Simulation summary

HSE06 on r2SCAN geometries gives an O atom (bonded to 1 In, 1 Ga and 1 Zn; 3.42 Å from the defect) at an O vacancy (charge 0; the missing O was bonded to 1 Ga and 3 Zn; nearest metals Zn at 1.7 Å, Ga at 1.8 Å, Zn at 2.2 Å, Zn at 3.3 Å and Zn at 3.5 Å) in amorphous InGaZnO4 with a low mass density of 5.53 g cm⁻³ (remark: such values missed their lab check; a learned potential made the glass) a quadrupole coupling C_Q of ¹⁷O of 4.77 MHz.